First-principles data

KNiAsO$_4$ in R-3, no. 148 by PBE => ΔH$_f$ -1.30 eV atom⁻¹